{"compound": "monoclinic hafnium(IV) oxide", "space_group": "P2_1/c, monoclinic", "system": "Y-Li pair (Y_Hf–Li_i), charge -1, spin 1/2, about C1 symmetry, nucleus: O with 4 Hf at 2.11 to 2.25 Å, 2.14 Å from the atom with the most spin", "method": "DD-PBE0 on HSE06 geometries", "remark": "this charge is never the stable one", "isotropic ¹⁷O hyperfine coupling a [MHz]": -3.61, "axial ¹⁷O hyperfine coupling b (A∥ = a + 2b) [MHz]": -6.98, "quadrupole coupling eQVzz/h of ¹⁷O [MHz]": -0.67, "net spin on the atom (in its Voronoi cell) [electrons]": 0.088}
{"compound": "monoclinic ZrO2", "space_group": "P21/c", "system": "Pt on Zr's site, charge +2, spin 1, about C1 symmetry, nucleus: O with 1 Pt at 1.98 Å and 3 Zr at 2.24 to 2.45 Å, 2.94 Å from the atom with the most spin", "method": "r2SCAN on HSE06 geometries", "remark": "a lower, rearranged state exists; in a test radical the isotropic part was over 25% off the all-electron value", "isotropic ¹⁷O hyperfine coupling a [MHz]": -8.43, "axial ¹⁷O hyperfine coupling b (A∥ = a + 2b) [MHz]": -10.2}